Task: estimate the r2SCAN+rVV10 result for a shorted capacitor of polar (Pca21) Hf0.5Zr0.5O2 (001) between Mo(110) electrodes (8 cation planes thick, ordered alloy, bcc Mo strained to fit the film, abrupt single-domain model, polarization counted from cubic fluorite, with La in place of all the outermost cations and 1/2 O removed for each outermost cation at its top interface, polarized toward the top interface) (remark: not checked against measurements).
Answer: out-of-plane polarization ratio P_mid-film/P_bulk 97 %

Task: estimate the r2SCAN+rVV10 result for a tetragonal P4mm BaTiO3(001) ferroelectric capacitor with Pt(001) electrodes under short-circuit boundary conditions (16 cation planes thick, ending in TiO2 below and BaO above, fcc Pt strained to fit the film, abrupt single-domain model, polarized toward the top interface) (remark: not checked against measurements).
Answer: out-of-plane polarization ratio P_mid-film/P_bulk 114 %

Q: What does r2SCAN+rVV10 give for a short-circuited metal-insulator-metal stack (metal: Au(111), insulator: wurtzite Al0.67Sc0.33N(0001)) (monodomain ferroelectric 8 cation layers thick, fcc Au strained to be commensurate with it, less abundant cation ordered into zigzag chains, sharp interfaces) (remark: not checked against measurements; an electrode reconstructed)?
A: The out-of-plane polarization ratio P_mid-film/P_bulk is 95 %.

Task: estimate the r2SCAN+rVV10 result for the short-circuited ZrB2(0001)/Pca2_1-Hf0.5Zr0.5O2(001)/ZrB2(0001) heterostructure with each electrode terminated by its B plane (idealized single-domain stack with sharp interfaces, ordered alloy film of 8 cation planes, its in-plane lattice imposed on ZrB2 (AlB2 prototype), polarization taken as the change from cubic fluorite) (remark: not checked against measurements).
Answer: out-of-plane polarization ratio P_mid-film/P_bulk 115 %

Task: estimate the r2SCAN+rVV10 result for a short-circuited metal-insulator-metal stack (metal: Mo(111), insulator: wurtzite Al0.86Sc0.14N(0001)) (8-cation-layer monodomain film, minority cations ordered in zigzag chains, sharp interfaces, bcc Mo electrodes strained to the film lattice) (remark: not checked against measurements; the electrode is strained by up to 5.8%).
Answer: out-of-plane polarization ratio P_mid-film/P_bulk 100 %

Task: estimate the r2SCAN+rVV10 result for a short-circuited CoSi2(001)/HfO2(001)/CoSi2(001) capacitor with a ferroelectric Pca2_1 film and Co-terminated electrodes (ferroelectric: 8 cation layers, single domain, electrodes: fluorite-type CoSi2 strained to the ferroelectric, interfaces: abrupt, polarization reference: cubic fluorite) (remark: not checked against measurements; the electrode is strained by up to 5.6%).
Answer: out-of-plane polarization ratio P_mid-film/P_bulk 123 %

Task: estimate the r2SCAN+rVV10 result for a short-circuited CoSi2(001)/Hf0.5Zr0.5O2(001)/CoSi2(001) capacitor with a ferroelectric Pca2_1 film and Si-terminated electrodes (6 cation planes across the film, ordered alloy configuration, misfit taken up by straining the fluorite-type CoSi2, abrupt single-domain approximation, P measured from cubic fluorite) (remark: not checked against measurements; the electrode is strained by up to 5.1%; the film is so thin that its interfaces distort its middle).
Answer: out-of-plane polarization ratio P_mid-film/P_bulk 100 %

Q: What does r2SCAN+rVV10 give for a shorted capacitor of polar (Pca21) Hf0.5Zr0.5O2 (001) on Ti-ended TiN(111) and under W(110) (8 cation planes thick, ordered alloy, rock-salt TiN and bcc W strained to fit the film, abrupt single-domain model, polarization counted from cubic fluorite, polarized away from the top interface) (remark: not checked against measurements; the film became distorted at an interface)?
A: The out-of-plane polarization ratio P_mid-film/P_bulk is 82 %.

Q: What does r2SCAN+rVV10 give for wurtzite Al0.75Sc0.25N(0001) sandwiched between short-circuited Zr(0001) electrodes (film thickness 8 cation layers, ordered zigzag chains of the minor cation, hcp Zr constrained to the film's in-plane lattice, one domain) (remark: not checked against measurements; an interface reacted)?
A: The out-of-plane polarization ratio P_mid-film/P_bulk is 103 %.

Task: estimate the r2SCAN+rVV10 result for the short-circuited Ta(110)/Pca2_1-Hf0.5Zr0.5O2(001)/Ta(110) heterostructure (8 cation layers thick, ordered alloy, bcc Ta strained to match the film, abrupt interfaces, single domain, polarization referenced to cubic fluorite) (remark: not checked against measurements).
Answer: out-of-plane polarization ratio P_mid-film/P_bulk 108 %

Task: estimate the r2SCAN+rVV10 result for a short-circuited RuAl/KNbO3/RuAl (001) heterostructure with Ru-terminated RuAl and with KNbO3 in the tetragonal P4mm phase (ferroelectric thickness 17 cation layers, KO terminal planes, CsCl-structure RuAl contacts strained to match the film, ideally abrupt interfaces, one domain) (remark: not checked against measurements; the electrode is strained by up to 5.8%; carriers spilled into the film in r2SCAN+rVV10, so barriers and fields reflect a pinned band edge, not the interface).
Answer: out-of-plane polarization ratio P_mid-film/P_bulk 88 %

Task: estimate the r2SCAN+rVV10 result for a wurtzite Al0.75Y0.25N(0001) film sandwiched between Ta-terminated TaN(111) electrodes under short-circuit conditions (monodomain ordered-alloy ferroelectric (zigzag minority-cation chains) 8 cation layers thick, B1 TaN constrained to its in-plane lattice, abrupt interfaces) (remark: not checked against measurements; the electrode is strained by up to 7.8%; an electrode reconstructed).
Answer: out-of-plane polarization ratio P_mid-film/P_bulk 101 %